First-principles data

| formula | symmetry | theory | magnetisation [T] | lead of parallel spins over the best other order [meV per magnetic atom] |
|---|---|---|---|---|
| rhombohedral Mn5O8 (manganese oxide) | R-3m | r2SCAN+U | 1.59 | 3 |